DFT results

Crystal; Case; Method; Remark; Segregation energy from a substitutional site in bulk NiSi (negative if bound) [eV]
MnP-type NiSi with Ti substituted on Ni sites at the (110) twin boundary; substituting on the most compressed Ni site, one solute atom per 0.68 nm²; r²SCAN; not checked against measurements; -0.13